Simulation summary

According to LAK, vanadium selenide (V$_2$Se$_5$) (#59) (remark: doubtful: it includes the strain energy of another functional's geometry) has an energy relative to the I4/mmm structure of -127.4 meV/atom.

According to r2SCAN, hydrogen (#194) (remark: doubtful: it includes the strain energy of another functional's geometry) has an energy relative to the I4/mmm structure of 1.46 meV/atom.

At the PBE level, Nb2O5 (Pmmn) (remark: doubtful: it includes the strain energy of another functional's geometry) shows an energy relative to the I4/mmm structure of -101.2 meV/atom.

According to PBEsol, rutile VO2 (P42/mnm) (started as rutile) (remark: doubtful: it includes the strain energy of another functional's geometry) has an energy relative to the I4/mmm structure of -9.81 meV/atom.

According to MACE-MPA-0 (machine-learned potential), Cu (Fm-3m) has an energy relative to the I4/mmm structure of -34.74 meV/atom.

According to PET-OMat-S (machine-learned potential), Ta2O5 (Pmmn) has an energy relative to the I4/mmm structure of -123.3 meV/atom.

At the TPSS level, dhcp palladium (#194) (remark: doubtful: it includes the strain energy of another functional's geometry) shows an energy relative to the I4/mmm structure of -26.17 meV/atom.

At the WC level, HgI (Fm-3m) (remark: doubtful: it includes the strain energy of another functional's geometry) shows an energy relative to the I4/mmm structure of 150.6 meV/atom.

According to vdW-DF, B1 lithium chloride has an energy relative to the I4/mmm structure of -65.29 meV/atom.

At the r2SCAN level, calcium carbide-III (remark: doubtful: it includes the strain energy of another functional's geometry) shows an energy relative to the I4/mmm structure of -4.06 meV/atom.

At the LDA level, SrO2 (I41/amd) (remark: doubtful: it includes the strain energy of another functional's geometry) shows an energy relative to the I4/mmm structure of 858.8 meV/atom.

According to PBE, rubidium copper oxide (RbCuO) (#139) (initial space group I4/m) (remark: doubtful: it includes the strain energy of another functional's geometry) has an energy relative to the I4/mmm structure of -0.02 meV/atom.

According to MACE-MPA-0 (machine-learned potential), barium peroxide (#141) has an energy relative to the I4/mmm structure of 792.5 meV/atom.

According to PBEsol, cesium silver oxide (CsAgO) (#139) (initial space group I$\bar{4}$m2) has an energy relative to the I4/mmm structure of -0.01 meV/atom.

According to r2SCAN, BaS2 (Cmce) (remark: doubtful: it includes the strain energy of another functional's geometry) has an energy relative to the I4/mmm structure of -20.28 meV/atom.

According to PBE, α-cristobalite silica has an energy relative to the I4/mmm structure of -7.73 meV/atom.